First-principles data

Compound & Case & Functional & Remark & Dissolution energy (referenced to the free gas, negative if favorable) [eV] \\
\hline
SiO$_2$ (amorphous) & one CO2 molecule, lowest-energy solute site in one amorphous cell, centred 3.09 Å from the nearest atom of the solute-free host, minimum solute–host separation r(C–O) = 3.06 Å & PBE0-D3(BJ) on r2SCAN+rVV10 geometries & not checked against measurements; a learned potential made the glass & -0.42 \\
amorphous Si$_{46}$N$_{32}$C$_{26}$H$_{28}$ (SiCN:H, [H] = 21 at.%) & one Cl2 molecule, lowest-energy solute site in one amorphous cell, centred 1.98 Å from the nearest atom of the solute-free host, minimum solute–host separation r(Cl–H) = 2.28 Å & rev-vdW-DF2 on r2SCAN+rVV10 geometries & not checked against measurements; the glass is a bond-switching model; for the intact gas, which may also react with the glass & -0.53 \\